Relaxed structures from a DFT study of the reaction Hf-O + NH3 → Hf-NH2 + H-O of one molecule with one Hf-O bond in amorphous La2Hf2O7

They can include metastable forms, forms that only their symmetry keeps from distorting, and reference structures, such as a clean host or a free molecule. Many lattices were held, and may come from another functional. Learned potentials proposed many of the starting structures, and made any amorphous part.

A cell of the film with the gas or its products, at a minimum along the reaction's path (3 H, 20 Hf, 20 La, 1 N and 70 O atoms), relaxed in r2SCAN+rVV10:
114
Lattice="11.8788 0.213 0.0345 0.2146 11.7602 0.1071 0.031 0.102 11.602" pbc="T T T"
La 8.966 9.169 0.115
O 4.267 0.985 0.245
O 0.968 7.409 0.196
O 11.349 2.809 0.253
O 8.402 2.005 0.392
O 9.195 5.084 0.404
O 6.911 7.912 0.402
O 4.649 9.921 0.935
O 1.423 0.894 1.021
O 1.478 4.742 0.958
O 5.241 4.023 1.094
Hf 9.674 3.272 1.31
O 10.288 10.954 1.332
Hf 3.476 5.12 1.419
Hf 3.019 11.209 1.515
La 7.164 5.735 1.649
O 4.547 7.054 1.633
Hf 0.944 2.813 1.657
Hf 8.393 0.289 1.75
Hf 4.749 2.119 1.812
La 11.554 6.577 1.779
O 9.518 7.912 2.014
O 2.976 3.097 2.115
Hf 5.8 8.615 2.105
O 7.428 10.061 2.233
O 11.181 4.216 2.439
O 6.636 1.407 2.458
O 9.789 1.637 2.581
O 1.872 10.057 2.627
O 8.305 3.894 2.696
O 3.81 0.55 2.837
O 7.132 7.561 3.329
O 3.2 5.714 3.382
O 0.615 1.994 3.502
La 11.566 11.54 3.494
O 0.654 7.077 3.639
Hf 8.791 9.021 3.62
O 4.74 9.371 3.603
O 8.958 11.244 3.847
O 4.974 2.843 3.924
Hf 7.042 2.963 3.981
O 6.347 4.937 3.97
O 10.787 9.364 4.057
La 5.874 11.353 4.101
La 2.682 8.303 4.151
La 10.6 3.364 4.587
Hf 4.407 4.852 4.619
La 2.598 1.745 4.696
O 7.042 1.291 5.188
Hf 11.308 7.752 5.186
O 7.497 9.87 5.197
O 10.276 1.098 5.334
O 9.137 7.796 5.308
O 8.294 3.774 5.446
O 10.951 5.661 5.391
O 1.678 11.473 5.537
O 4.214 0.311 5.728
La 7.373 6.287 5.71
O 3.263 3.776 5.82
O 4.929 6.364 5.754
H 7.01 9.299 5.81
Hf 8.807 11.758 5.927
O 1.068 8.34 6.036
O 3.742 9.126 6.275
O 10.191 10.558 6.817
Hf 3.154 10.85 6.884
O 1.514 2.015 6.999
La 11.673 0.528 7.159
O 10.578 3.434 7.209
La 5.666 1.4 7.341
Hf 10.978 5.468 7.396
O 11.008 7.542 7.386
N 7.317 10.956 7.432
Hf 8.423 3.394 7.459
H 6.625 10.201 7.453
O 8.397 1.403 7.581
Hf 2.494 3.669 7.679
O 6.476 3.72 7.707
O 1.045 5.089 7.671
La 4.206 7.374 7.733
O 8.878 5.479 7.82
O 6.755 7.544 7.833
La 9.084 8.889 7.953
O 1.514 10.383 8.025
Hf 0.654 8.609 8.076
H 7.52 11.152 8.41
O 3.997 2.548 8.515
O 3.686 5.219 8.479
O 4.245 11.419 8.537
O 2.089 7.718 9.051
O 0.65 0.685 9.467
O 11.131 9.432 9.46
O 6.303 1.28 9.634
La 11.333 2.819 9.568
O 8.772 3.343 9.592
O 10.967 5.292 9.583
O 1.737 3.308 9.71
O 10.019 0.609 9.792
La 5.215 4.115 9.793
O 4.91 8.471 9.829
O 7.528 9.567 9.787
La 2.76 1.119 9.938
Hf 6.745 7.691 9.915
Hf 8.979 5.446 10.002
O 8.909 7.441 9.993
Hf 8.242 1.341 10.148
La 1.464 5.629 10.147
O 6.907 5.672 10.363
La 5.738 10.924 10.554
La 11.94 11.074 10.998
O 3.617 5.801 11.121
O 2.464 10.636 11.228
La 3.145 8.329 11.389
O 7.926 11.518 11.566

A cell of the film after the reaction (3 H, 20 Hf, 20 La, 1 N and 70 O atoms), relaxed in r2SCAN+rVV10:
114
Lattice="11.8788 0.213 0.0345 0.2146 11.7602 0.1071 0.031 0.102 11.602" pbc="T T T"
O 1.062 7.187 0.134
O 4.151 0.81 0.243
O 11.293 2.582 0.231
O 6.904 7.964 0.225
O 8.345 1.883 0.318
O 9.134 4.972 0.311
O 1.447 4.557 0.853
O 4.58 9.756 0.92
O 5.183 3.836 0.986
Hf 9.595 3.161 1.247
O 1.201 0.635 1.297
Hf 3.441 4.946 1.306
O 10.203 10.852 1.399
La 7.036 5.606 1.468
Hf 3.006 11.072 1.537
Hf 0.871 2.694 1.65
O 4.668 6.856 1.567
Hf 8.308 0.182 1.706
La 11.539 6.466 1.658
Hf 4.712 1.935 1.791
O 9.622 7.941 1.772
O 2.92 2.909 2.047
Hf 5.837 8.514 2.002
O 7.372 10.004 2.196
O 11.118 4.12 2.345
O 6.6 1.31 2.449
O 9.688 1.547 2.561
O 8.222 3.829 2.6
O 1.944 9.872 2.664
O 3.87 0.362 2.861
O 3.115 5.578 3.241
O 7.26 7.456 3.169
Hf 8.9 8.948 3.352
O 0.536 7.099 3.476
La 11.627 11.515 3.464
O 0.583 2.042 3.563
O 4.89 9.151 3.63
O 6.231 4.88 3.843
O 4.885 2.783 3.871
Hf 6.958 2.915 3.908
O 8.748 11.105 3.909
O 10.802 9.363 3.968
La 2.776 8.075 4.067
La 5.983 11.089 4.271
La 10.521 3.346 4.529
Hf 4.296 4.767 4.538
La 2.616 1.609 4.608
Hf 11.359 7.735 5.147
O 7.023 1.344 5.185
O 9.052 7.943 5.19
O 10.356 1.052 5.259
O 10.744 5.673 5.347
O 8.208 3.785 5.367
H 1.572 5.684 5.435
La 7.298 6.269 5.471
O 1.522 11.326 5.468
O 4.863 6.341 5.572
O 4.168 0.192 5.712
O 3.07 3.706 5.701
N 1.557 6.634 5.818
H 0.866 9.906 5.759
Hf 8.82 11.836 5.887
O 0.528 9.027 6.11
O 3.48 9.084 6.208
O 7.316 10.522 6.29
H 1.577 6.469 6.827
Hf 3.046 10.833 6.893
O 10.041 10.681 7.035
O 1.791 1.616 7.077
O 10.483 3.34 7.134
La 11.582 0.549 7.241
La 5.692 1.154 7.341
Hf 10.869 5.462 7.341
Hf 8.331 3.343 7.379
O 10.97 7.545 7.391
O 8.242 1.308 7.588
Hf 2.506 3.47 7.626
La 4.086 7.309 7.572
La 8.687 8.909 7.551
O 6.398 3.597 7.661
O 0.822 4.588 7.721
O 8.814 5.383 7.743
O 6.611 7.343 7.723
O 1.446 10.432 8.138
O 3.565 5.12 8.35
Hf 0.405 8.718 8.26
O 4.067 2.422 8.424
O 4.285 11.251 8.495
O 1.908 7.651 8.924
O 0.632 0.776 9.535
La 11.36 2.908 9.526
O 8.709 3.293 9.516
O 7.41 9.54 9.481
O 6.253 1.126 9.627
O 10.888 5.334 9.567
O 10.044 0.662 9.664
O 1.878 3.188 9.734
La 5.155 4.046 9.702
O 4.807 8.353 9.721
La 2.792 0.963 9.818
O 8.799 7.392 9.771
Hf 6.664 7.618 9.77
O 11.117 9.465 9.809
Hf 8.898 5.398 9.922
Hf 8.224 1.266 10.034
La 1.485 5.525 10.042
O 6.833 5.622 10.351
La 5.758 10.779 10.546
O 3.615 5.689 11.035
La 11.896 11.333 11.196
La 3.091 8.264 11.303
O 2.378 10.58 11.254
La 9.096 9.213 11.385
O 7.974 11.386 11.458

A cell of the film with the gas or its products, at a minimum along the reaction's path (3 H, 20 Hf, 20 La, 1 N and 70 O atoms), relaxed in r2SCAN+rVV10:
114
Lattice="11.8573 -0.4144 -0.0986 -0.4156 11.5964 -0.2173 -0.1021 -0.2218 11.5082" pbc="T T T"
O 10.56 3.676 -0.127
O 11.462 9.015 -0.095
O 5.157 4.465 0.05
Hf 10.367 7.283 -0.003
O 6.857 8.85 0.264
O 4.132 1.848 0.377
O 7.771 3.62 0.502
O 1.875 11.422 0.581
La 1.004 4.534 0.719
O 10.43 1.074 0.824
La 8.49 10.794 0.801
La 1.861 9.112 0.951
O 4.284 9.714 0.976
O 0.057 6.827 1.346
La 7.271 5.708 1.449
O 5.067 7.031 1.435
O 3.103 5.366 1.501
Hf 4.272 3.529 1.649
O 9.36 7.507 1.738
La 0.505 0.785 1.994
La 9.342 2.715 2.041
Hf 5.843 8.881 2.042
H 0.054 7.55 2.09
O 10.355 10.441 2.221
La 4.35 0.235 2.269
O 2.502 2.794 2.46
O 5.484 2.267 2.596
O 11.666 3.478 2.68
O 8.427 0.695 2.828
O 7.787 9.413 2.792
O 2.666 7.982 2.939
O 5.247 4.804 3.079
O 8.712 4.949 3.132
O -0.106 8.567 3.117
O 5.62 10.628 3.089
Hf 9.739 8.87 3.239
O 1.847 10.796 3.175
Hf 3.953 6.408 3.286
La 10.934 5.659 3.757
O 5.607 7.721 3.88
Hf 1.381 3.401 4.065
O 2.458 5.145 4.105
Hf 7.276 11.162 4.055
Hf 1.529 9.02 4.295
O 0.609 1.413 4.365
O 4.247 0.672 4.658
O 9.696 7.474 4.697
La 5.18 2.918 4.803
O 9.074 10.321 4.933
Hf 2.322 0.443 5.073
La 7.724 6.113 5.279
O 6.963 1.092 5.437
O 2.629 2.541 5.426
O 0.443 4.606 5.422
O 3.875 6.614 5.402
O 0.809 7.446 5.426
O 3.219 9.433 5.448
O 0.667 10.455 5.59
O 6.504 9.777 5.718
Hf 4.921 8.311 5.974
O 10.07 2.249 6.077
O 6.739 4.236 6.077
O 9.879 5.172 6.087
Hf 2.048 5.935 6.112
La 11.112 0.186 6.31
La 5.252 0.025 6.803
Hf 8.274 9.614 6.811
La 10.823 7.298 6.896
Hf 11.128 3.725 6.976
O 6.047 6.939 6.971
O 2.791 0.48 7.075
O 8.501 7.632 7.076
La 7.974 2.494 7.186
O 4.774 2.585 7.168
O 2.882 4.529 7.315
O 10.316 9.624 7.488
O 8.985 0.039 7.563
Hf 2.704 2.528 7.571
O 0.551 2.554 7.739
O 0.454 5.813 7.705
O 2.671 7.252 7.689
O 4.543 9.398 7.687
La 2.161 9.786 7.727
La 5.12 5.013 7.841
O 6.524 0.896 8.477
O 9.931 3.661 8.609
O 7.219 9.56 8.61
O 0.49 8.511 8.886
O 7.037 4.042 9.086
La 7.468 7.233 9.225
H 10.901 5.803 9.29
Hf 1.559 6.694 9.253
Hf 8.027 -0.099 9.427
O 3.326 2.172 9.423
Hf 10.935 9.525 9.504
O 0.804 -0.083 9.636
O 3.206 10.87 9.612
O 9.626 7.921 9.735
O 8.571 1.81 9.913
O 5.262 6.589 9.863
La 11.01 1.454 10.043
O 9.432 10.843 10.014
N 11.438 5.779 10.158
La 4.925 9.41 10.184
Hf 8.728 3.861 10.305
O 2.371 5.152 10.305
La 5.76 2.156 10.357
H 11.225 4.804 10.419
Hf 2.5 0.762 10.652
O 2.775 7.7 10.702
O 6.796 -0.197 11.026
O 8.583 5.82 10.971
Hf 3.965 5.995 11.289
O 1.058 2.092 11.421

A cell of the film with the gas or its products, at a minimum along the reaction's path (3 H, 20 Hf, 20 La, 1 N and 70 O atoms), relaxed in r2SCAN+rVV10:
114
Lattice="11.8573 -0.4144 -0.0986 -0.4156 11.5964 -0.2173 -0.1021 -0.2218 11.5082" pbc="T T T"
O 10.544 3.652 -0.095
Hf 10.406 7.189 -0.1
O 1.134 2.206 -0.014
O 11.236 9.039 -0.024
O 5.166 4.373 0.126
O 6.89 8.715 0.286
O 4.061 1.766 0.385
O 7.788 3.558 0.569
O 1.848 11.257 0.571
La 0.994 4.447 0.762
O 10.413 0.99 0.89
La 8.492 10.692 0.868
La 1.761 8.958 0.988
O 4.298 9.58 1.016
O 3.08 5.338 1.523
La 7.357 5.665 1.472
O 5.144 6.886 1.534
Hf 4.235 3.457 1.694
O 9.512 7.277 1.714
La 0.532 0.672 2.031
La 9.337 2.672 2.13
Hf 5.863 8.761 2.063
La 4.377 0.095 2.237
O 10.378 10.364 2.347
O 2.421 2.81 2.45
O 5.489 2.162 2.539
O 11.648 3.514 2.743
O 7.841 9.213 2.798
O 8.482 0.612 2.895
O 2.689 7.928 2.948
O 5.707 10.547 3.035
O -0.052 8.359 3.091
O 5.117 4.656 3.198
O 8.675 4.867 3.205
Hf 9.808 8.694 3.216
O 1.847 10.708 3.171
Hf 3.92 6.328 3.35
La 11.007 5.609 3.929
O 5.566 7.643 3.956
Hf 1.39 3.379 4.126
O 2.273 5.24 4.115
Hf 7.317 11.042 4.085
O 0.65 1.38 4.332
Hf 1.506 8.931 4.308
O 4.299 0.518 4.617
La 5.308 2.758 4.787
O 9.718 7.407 4.751
Hf 2.363 0.386 5.037
O 9.062 10.204 4.964
O 2.782 2.493 5.309
La 7.755 6.005 5.328
O 7.019 0.97 5.454
O 3.884 6.446 5.501
O 3.216 9.242 5.461
O 0.489 4.533 5.59
O 0.808 7.442 5.58
O 0.704 10.425 5.57
O 6.505 9.672 5.738
Hf 4.933 8.184 6.007
O 6.773 4.144 6.134
O 9.979 5.088 6.111
La 11.112 0.111 6.249
O 10.039 2.198 6.19
Hf 2.035 5.905 6.235
La 5.303 -0.103 6.809
Hf 8.289 9.537 6.824
O 2.919 0.35 7.012
O 6.048 6.825 7.041
Hf 11.202 3.551 7.115
La 10.774 7.154 7.082
O 8.471 7.552 7.09
O 4.807 2.501 7.158
O 0.664 2.225 7.256
La 7.962 2.413 7.278
O 2.802 4.413 7.381
Hf 2.77 2.384 7.483
O 10.322 9.55 7.518
O 8.949 -0.058 7.627
O 4.538 9.322 7.696
La 2.154 9.7 7.682
O 2.699 7.176 7.833
La 5.084 4.909 7.883
O 0.412 5.839 7.934
O 6.456 0.798 8.564
O 9.755 3.658 8.573
O 7.192 9.454 8.636
H 1.336 4.242 8.961
O 0.565 8.524 9.053
O 6.948 3.909 9.189
La 7.46 7.156 9.227
N 0.522 3.733 9.312
O 3.15 2.103 9.404
Hf 1.583 6.742 9.429
Hf 7.954 -0.22 9.465
Hf 10.914 9.472 9.522
O 9.797 7.649 9.563
O 3.174 10.789 9.597
O 0.726 -0.123 9.681
H 1.009 3.036 9.901
H -0.037 4.379 9.878
O 5.318 6.503 9.901
O 8.527 1.706 9.98
O 9.344 10.689 10.082
La 10.881 1.266 10.204
La 4.873 9.3 10.206
Hf 8.724 3.787 10.329
O 2.518 5.143 10.294
La 5.808 2.072 10.489
Hf 2.478 0.655 10.663
O 2.909 7.688 10.78
O 8.616 5.747 10.942
O 6.779 -0.303 11.112
Hf 4.037 5.93 11.345
O 0.226 6.515 11.306

A cell of the film with the gas or its products, at a minimum along the reaction's path (3 H, 20 Hf, 20 La, 1 N and 70 O atoms), relaxed in r2SCAN+rVV10:
114
Lattice="11.8573 -0.4144 -0.0986 -0.4156 11.5964 -0.2173 -0.1021 -0.2218 11.5082" pbc="T T T"
O 10.581 3.648 -0.082
Hf 10.4 7.212 -0.084
O 11.242 9.06 -0.022
O 5.164 4.373 0.106
O 1.113 2.034 0.237
O 6.859 8.714 0.288
O 4.026 1.788 0.438
O 7.827 3.587 0.565
O 1.885 11.234 0.611
La 0.954 4.36 0.671
O 10.361 1.008 0.918
La 8.449 10.745 0.873
La 1.783 8.957 0.969
O 4.266 9.603 1.02
La 7.358 5.675 1.44
O 3.04 5.308 1.475
O 5.095 6.901 1.518
Hf 4.253 3.463 1.711
O 9.489 7.29 1.722
La 0.496 0.614 2.048
Hf 5.816 8.77 2.061
La 9.336 2.657 2.156
La 4.319 0.129 2.294
O 10.285 10.369 2.356
O 5.494 2.175 2.586
O 2.531 2.767 2.604
O 11.668 3.563 2.715
O 7.769 9.227 2.801
O 8.395 0.616 2.914
O 2.642 7.937 2.967
O -0.112 8.389 3.126
O 5.609 10.527 3.095
O 5.123 4.7 3.193
O 8.675 4.917 3.192
Hf 9.725 8.722 3.238
O 1.813 10.748 3.224
Hf 3.894 6.345 3.344
La 10.967 5.676 3.846
O 5.516 7.655 3.962
Hf 1.36 3.401 4.128
O 2.302 5.234 4.131
Hf 7.219 11.059 4.11
O 0.582 1.416 4.322
Hf 1.462 8.986 4.311
O 4.194 0.592 4.69
La 5.162 2.809 4.827
O 9.671 7.414 4.763
O 8.981 10.197 4.955
Hf 2.263 0.451 5.098
La 7.694 6.029 5.289
O 6.899 0.976 5.485
O 2.607 2.559 5.509
O 0.448 4.634 5.543
O 3.846 6.458 5.524
O 3.155 9.251 5.49
O 0.77 7.454 5.594
O 0.622 10.454 5.572
O 6.44 9.699 5.771
O 9.889 2.241 5.958
Hf 4.891 8.217 6.022
O 6.73 4.15 6.113
O 9.859 5.106 6.117
La 11.008 0.14 6.189
Hf 1.986 5.959 6.206
Hf 8.241 9.537 6.834
La 5.196 -0.047 6.878
Hf 11.038 3.575 6.933
O 6.018 6.848 7.028
O 2.765 0.373 7.088
La 10.719 7.151 7.095
O 8.435 7.554 7.098
O 0.436 2.301 7.2
La 7.924 2.387 7.235
O 4.675 2.614 7.168
O 10.275 9.544 7.516
O 8.933 -0.034 7.6
O 2.757 4.471 7.565
Hf 2.598 2.334 7.698
O 4.485 9.336 7.719
La 2.083 9.687 7.721
O 2.56 7.177 7.829
La 5.198 4.877 7.879
O 0.318 5.694 8.032
O 6.479 0.833 8.527
H 2.58 4.72 8.524
O 9.935 3.417 8.625
O 7.183 9.476 8.644
H 0.825 3.793 9.046
O 0.473 8.498 9.032
O 7.061 3.961 9.117
La 7.45 7.181 9.261
O 3.595 1.745 9.38
N 1.296 2.97 9.438
Hf 7.975 -0.185 9.466
Hf 1.452 6.73 9.451
Hf 10.872 9.503 9.527
O 9.759 7.68 9.592
O 0.734 -0.138 9.679
O 3.031 10.624 9.701
O 5.321 6.505 9.914
O 8.525 1.703 10.02
H 2.037 3.385 10.002
O 2.575 5.141 10.116
O 9.345 10.729 10.079
La 11.005 1.343 10.15
La 4.847 9.302 10.208
Hf 8.773 3.756 10.327
La 5.775 2.038 10.485
Hf 2.458 0.639 10.708
O 2.857 7.635 10.786
O 8.65 5.737 10.929
O 6.732 -0.295 11.069
Hf 4.022 5.928 11.327
O 0.215 6.517 11.311

A cell of the film after the reaction (3 H, 20 Hf, 20 La, 1 N and 70 O atoms), relaxed in r2SCAN+rVV10:
114
Lattice="11.8788 0.213 0.0345 0.2146 11.7602 0.1071 0.031 0.102 11.602" pbc="T T T"
O 0.894 7.356 0.171
O 4.071 0.972 0.315
O 11.335 2.764 0.337
O 6.796 7.945 0.331
O 8.357 2.042 0.402
O 9.226 5.119 0.435
O 4.535 9.902 0.892
O 1.419 4.702 0.995
O 5.173 4 1.109
Hf 9.626 3.266 1.344
O 1.222 0.77 1.398
Hf 3.397 5.09 1.446
O 10.249 10.993 1.352
La 7.079 5.726 1.533
Hf 3.021 11.22 1.567
Hf 8.338 0.307 1.736
La 11.423 6.532 1.717
O 4.395 7.069 1.661
O 9.581 8.034 1.704
Hf 0.879 2.823 1.771
Hf 4.732 2.067 1.867
Hf 5.701 8.633 2.012
O 7.348 9.975 2.099
O 2.921 3.021 2.158
O 6.618 1.425 2.531
O 11.127 4.191 2.51
O 9.728 1.647 2.636
O 8.213 3.947 2.647
O 1.919 10.009 2.681
O 3.925 0.466 2.918
O 7.061 7.522 3.151
La 11.833 11.634 3.306
O 3.098 5.639 3.411
Hf 8.744 8.822 3.365
O 0.62 7.226 3.471
O 4.82 9.378 3.631
O 0.587 2.044 3.667
O 8.602 11.162 3.757
O 4.933 2.922 3.906
Hf 6.993 3.094 3.971
O 6.304 5.033 4.043
La 2.759 8.226 4.179
O 9.466 7.083 4.306
O 10.571 9.521 4.344
La 6.049 11.199 4.296
La 10.537 3.317 4.64
La 2.696 1.761 4.686
Hf 4.36 4.904 4.668
Hf 11.318 7.572 5.058
O 10.292 0.732 5.274
O 6.951 1.477 5.29
O 11.274 5.487 5.433
O 8.064 9.017 5.38
O 8.287 3.731 5.46
La 7.274 6.699 5.521
O 1.728 11.487 5.47
O 4.733 6.577 5.625
Hf 9.414 10.801 5.572
O 4.298 0.336 5.768
H 7.75 1.368 5.835
O 3.291 3.779 5.892
O 1.121 8.158 6.015
O 3.766 9.206 6.258
Hf 3.161 10.904 6.87
O 10.726 10.214 7.011
N 7.735 10.95 6.959
La 11.758 0.591 7.114
O 1.728 1.861 7.076
O 10.507 3.375 7.241
O 10.858 7.481 7.237
H 7 10.268 7.156
Hf 10.973 5.421 7.405
La 5.602 1.469 7.47
Hf 8.284 3.546 7.507
Hf 2.48 3.66 7.734
O 6.348 3.824 7.742
O 1.016 5.041 7.738
La 4.019 7.402 7.72
H 7.87 11.603 7.737
O 8.081 1.604 7.925
O 8.871 5.541 7.855
O 6.618 7.455 7.86
Hf 0.477 8.695 7.93
La 9.001 8.78 8.042
O 1.516 10.403 8.009
O 3.61 5.235 8.519
O 3.969 2.587 8.628
O 4.262 11.441 8.553
O 1.893 7.755 8.995
O 0.537 0.68 9.478
O 11.002 9.324 9.536
O 10.933 5.305 9.612
O 7.352 9.6 9.643
La 11.227 2.811 9.655
O 1.65 3.269 9.726
O 8.704 3.449 9.667
O 6.118 1.344 9.792
O 4.753 8.434 9.821
O 9.892 0.602 9.855
La 2.675 1.087 9.901
La 5.14 4.168 9.888
Hf 6.592 7.679 9.886
Hf 8.954 5.49 10.041
O 8.779 7.481 9.999
Hf 8.121 1.423 10.11
La 1.41 5.647 10.134
O 6.869 5.687 10.468
La 5.665 10.936 10.562
La 11.832 11.019 10.958
O 3.561 5.779 11.152
O 2.338 10.703 11.291
La 2.993 8.35 11.38
La 8.9 9.393 11.558
O 7.829 11.57 11.554
